Computed values

Formula  System  Theory  Total spin population on the H atoms [electrons]  Total spin population on the N atoms [electrons]  Total spin population on the O atoms [electrons]  Total spin population on the Si atoms [electrons]
low quartz (SiO<sub>2</sub>)  pair made of O-site N and H in an interstitial position, charge state +1, total spin 1/2, approximate point group C1  r²SCAN on HSE06 geometries  0.04  0.79  0.19  -0.02